DFT results

Calculations on the (111) surface of Ag8Ru8O27 (Pm) with r2SCAN yield a surface energy of 0.74 J/m². With r2SCAN, we obtain for Ba3HfTi2N6 (C2/m) a density of 6.42 g/cm³, an energy above competing phases of 8 meV/atom and a cohesive energy of 5.75 eV/atom. With r2SCAN, we obtain for a (130) slab of GeS₂ (Ibam) a surface energy of 0.04 J/m². Calculations on NdCo₄B (P6/mmm) with r2SCAN yield a density of 8.47 g/cm³, an energy above competing phases of 77 meV/atom and a states at Fermi level of 0.52 per eV per atom. Calculations on a (110) slab of InGaAs₂ (Pmc2₁) with r²SCAN+rVV10 yield an ionization potential of 5.12 eV. With r2SCAN, we obtain for a (112̄1) slab of VTcSi₄ (P6₄22) (remark: may be polar) a surface energy of 2.06 J/m². Calculations on LiZr2O3 (P63/mcm) with r2SCAN yield a calculated band gap of 0.64 eV. Calculations on Be₄₉C₁₇N₁₀ (R3m) with r2SCAN yield a volume of 6.8 Å³ per atom.